First-principles data

Al3RuTi (space group P3m1) by SevenNet-l3i5 (machine-learned potential) → elastic stiffness coefficient c44 32.85 GPa, νH 0.377, isotropic aggregate VP 6.117 km s⁻¹, speed of sound (shear waves, polycrystal) 2.717 km s⁻¹, elastic-constant Debye temperature TD 357.1 K
LaF3 (lanthanum fluoride) (space group P63/m) by PET-OMat-S+D3(BJ) (machine-learned potential) → elastic stiffness coefficient c44 33.13 GPa, νH 0.341, isotropic aggregate VP 3.843 km s⁻¹, speed of sound (shear waves, polycrystal) 1.887 km s⁻¹, elastic-constant Debye temperature TD 248.3 K; vs lab value: LaF3 (P-3c1): Poisson's ratio = 0.32; LaF3 (hexagonal, P-3c1): Debye temperature = 392 K
RhCu5 (space group P-3m1) by MACE-MPA-0 (machine-learned potential) → elastic stiffness coefficient c44 49.98 GPa, νH 0.327, isotropic aggregate VP 4.896 km s⁻¹, speed of sound (shear waves, polycrystal) 2.484 km s⁻¹, elastic-constant Debye temperature TD 356.4 K
HgCd5Se4Te2 (space group P3m1) by r2SCAN → elastic stiffness coefficient c44 11.79 GPa, νH 0.363, isotropic aggregate VP 3.325 km s⁻¹, speed of sound (shear waves, polycrystal) 1.541 km s⁻¹, elastic-constant Debye temperature TD 164.3 K
Hf2ReCo3 (space group P63/mmc) by PET-OMat-S (machine-learned potential) → elastic stiffness coefficient c44 55.16 GPa, νH 0.338, isotropic aggregate VP 4.641 km s⁻¹, speed of sound (shear waves, polycrystal) 2.297 km s⁻¹, elastic-constant Debye temperature TD 315.6 K
AlRhMo2 (space group P4/mmm) by MACE-MPA-0 (machine-learned potential) → elastic stiffness coefficient c44 138.5 GPa, νH 0.326, isotropic aggregate VP 6.314 km s⁻¹, speed of sound (shear waves, polycrystal) 3.211 km s⁻¹, elastic-constant Debye temperature TD 435.0 K
BeAg2HfS4 (space group I-42m) by PET-MAD-S 1.6 (machine-learned potential) → elastic stiffness coefficient c44 11.40 GPa, νH 0.404, isotropic aggregate VP 4.019 km s⁻¹, speed of sound (shear waves, polycrystal) 1.617 km s⁻¹, elastic-constant Debye temperature TD 197.1 K
Ca3SnSe4 (space group P4/mmm) by MACE-MPA-0 (machine-learned potential) → elastic stiffness coefficient c44 18.73 GPa, νH 0.256, isotropic aggregate VP 4.413 km s⁻¹, speed of sound (shear waves, polycrystal) 2.528 km s⁻¹, elastic-constant Debye temperature TD 278.6 K
Li2WF6 (space group P312) by MACE-MPA-0 (machine-learned potential) (remark: doubtful: it relaxed to a cell whose proportions differ from the given one's by over 8%) → elastic stiffness coefficient c44 9.51 GPa, νH 0.337, isotropic aggregate VP 2.992 km s⁻¹, speed of sound (shear waves, polycrystal) 1.485 km s⁻¹, elastic-constant Debye temperature TD 216.7 K
CdPb4S3Se2 (space group R3m) by SevenNet-l3i5 (machine-learned potential) → elastic stiffness coefficient c44 25.58 GPa, νH 0.319, isotropic aggregate VP 3.104 km s⁻¹, speed of sound (shear waves, polycrystal) 1.599 km s⁻¹, elastic-constant Debye temperature TD 177.9 K
Fe5Ga (space group P4/mmm), on the lattice of Fe5Si by PET-OMat-S (machine-learned potential) → elastic stiffness coefficient c44 121.8 GPa, νH 0.264
Al5Ga3N7Sb (space group P3m1) by PET-MAD-S 1.6 (machine-learned potential) → elastic stiffness coefficient c44 7.11 GPa, νH 0.356
Al3CoTa2 (space group R-3m) by SevenNet-l3i5 (machine-learned potential) → elastic stiffness coefficient c44 76.46 GPa, νH 0.303, isotropic aggregate VP 5.359 km s⁻¹, speed of sound (shear waves, polycrystal) 2.848 km s⁻¹, elastic-constant Debye temperature TD 386.7 K
NiMoNb2Ti2 (space group P4mm) by SevenNet-l3i5 (machine-learned potential) → elastic stiffness coefficient c44 24.56 GPa, νH 0.428, isotropic aggregate VP 5.025 km s⁻¹, speed of sound (shear waves, polycrystal) 1.783 km s⁻¹, elastic-constant Debye temperature TD 239.1 K
InCoFe (space group P3m1) by PET-OMat-S (machine-learned potential) → elastic stiffness coefficient c44 41.17 GPa, νH 0.343, isotropic aggregate VP 4.471 km s⁻¹, speed of sound (shear waves, polycrystal) 2.187 km s⁻¹, elastic-constant Debye temperature TD 302.5 K
ordered In0.25Ga0.75As0.75Sb0.25 (space group P3m1) by PET-MAD-S 1.6 (machine-learned potential) → elastic stiffness coefficient c44 27.35 GPa, νH 0.260, calculated Vickers hardness (empirical relation) 4.961 GPa, isotropic aggregate VP 4.328 km s⁻¹, speed of sound (shear waves, polycrystal) 2.466 km s⁻¹, elastic-constant Debye temperature TD 276.3 K
CaHfCl6 (space group R-3) by PET-OMat-S (machine-learned potential) → elastic stiffness coefficient c44 15.71 GPa, νH 0.173, isotropic aggregate VP 2.941 km s⁻¹, speed of sound (shear waves, polycrystal) 1.850 km s⁻¹, elastic-constant Debye temperature TD 198.2 K
PdMg2 (space group Fm-3m) by r2SCAN → elastic stiffness coefficient c44 16.90 GPa, νH 0.349, isotropic aggregate VP 4.631 km s⁻¹, speed of sound (shear waves, polycrystal) 2.228 km s⁻¹, elastic-constant Debye temperature TD 272.7 K
Ir2LaAsSi (space group I4mm) by PET-OMat-S (machine-learned potential) → elastic stiffness coefficient c44 69.30 GPa, νH 0.261, isotropic aggregate VP 4.512 km s⁻¹, speed of sound (shear waves, polycrystal) 2.567 km s⁻¹, elastic-constant Debye temperature TD 322.5 K
CuCo3TiTa (space group R3m) by EAM (force field) → elastic stiffness coefficient c44 62.33 GPa, νH 0.325, isotropic aggregate VP 5.148 km s⁻¹, speed of sound (shear waves, polycrystal) 2.620 km s⁻¹, elastic-constant Debye temperature TD 371.0 K
NiAg2Co2 (space group I4mm) by PET-OMat-S (machine-learned potential) → elastic stiffness coefficient c44 58.88 GPa, νH 0.347, isotropic aggregate VP 4.463 km s⁻¹, speed of sound (shear waves, polycrystal) 2.162 km s⁻¹, elastic-constant Debye temperature TD 303.1 K
ordered Mg0.5Zn0.5S0.75Te0.25 (space group R3m) by PET-OMat-S (machine-learned potential) → elastic stiffness coefficient c44 17.21 GPa, νH 0.319, isotropic aggregate VP 4.781 km s⁻¹, speed of sound (shear waves, polycrystal) 2.463 km s⁻¹, elastic-constant Debye temperature TD 284.8 K
NbRu8 (space group I4/mmm) by PET-OMat-S (machine-learned potential) → elastic stiffness coefficient c44 170.1 GPa, νH 0.295, isotropic aggregate VP 6.149 km s⁻¹, speed of sound (shear waves, polycrystal) 3.318 km s⁻¹, elastic-constant Debye temperature TD 454.1 K
Ga3Co4Mo (space group P4/mmm) by PET-OMat-S (machine-learned potential) → elastic stiffness coefficient c44 125.0 GPa, νH 0.307, isotropic aggregate VP 5.733 km s⁻¹, speed of sound (shear waves, polycrystal) 3.028 km s⁻¹, elastic-constant Debye temperature TD 437.8 K
Ga3In4P3As4 (space group R3m) by PET-OMat-S (machine-learned potential) → elastic stiffness coefficient c44 27.46 GPa, νH 0.268, calculated Vickers hardness (empirical relation) 4.639 GPa, isotropic aggregate VP 4.460 km s⁻¹, speed of sound (shear waves, polycrystal) 2.509 km s⁻¹, elastic-constant Debye temperature TD 281.3 K
BeZn3N2O (space group P4/mmm) by MACE-MPA-0 (machine-learned potential) → elastic stiffness coefficient c44 32.96 GPa, νH 0.378, isotropic aggregate VP 5.957 km s⁻¹, speed of sound (shear waves, polycrystal) 2.639 km s⁻¹, elastic-constant Debye temperature TD 405.6 K
Ni6CoFe (space group P4/mmm) by PBEsol → elastic stiffness coefficient c44 148.9 GPa, νH 0.295, isotropic aggregate VP 6.343 km s⁻¹, speed of sound (shear waves, polycrystal) 3.420 km s⁻¹, elastic-constant Debye temperature TD 518.6 K
ordered Hf0.5Zr0.5IrCoCd (space group P-4m2) by MACE-MPA-0 (machine-learned potential) → elastic stiffness coefficient c44 90.05 GPa, νH 0.366, isotropic aggregate VP 4.229 km s⁻¹, speed of sound (shear waves, polycrystal) 1.945 km s⁻¹, elastic-constant Debye temperature TD 256.9 K
Be3Hg2Se5 (space group R3m) by SevenNet-0 (machine-learned potential) → elastic stiffness coefficient c44 10.74 GPa, νH 0.368, isotropic aggregate VP 3.653 km s⁻¹, speed of sound (shear waves, polycrystal) 1.671 km s⁻¹, elastic-constant Debye temperature TD 199.2 K
Co8Cr (space group I4/mmm) by MEAM (force field) → elastic stiffness coefficient c44 91.19 GPa, νH 0.325, isotropic aggregate VP 5.853 km s⁻¹, speed of sound (shear waves, polycrystal) 2.982 km s⁻¹, elastic-constant Debye temperature TD 446.3 K
TiZnCd2 (space group P4/mmm) by r2SCAN (remark: doubtful: differences from other cells or methods may come from unequal k-meshes, smearings or other settings) → elastic stiffness coefficient c44 58.02 GPa
SnTi2 (space group P63/mmc) by HSE03 → elastic stiffness coefficient c44 59.76 GPa, νH 0.265, isotropic aggregate VP 5.791 km s⁻¹, speed of sound (shear waves, polycrystal) 3.273 km s⁻¹, elastic-constant Debye temperature TD 413.7 K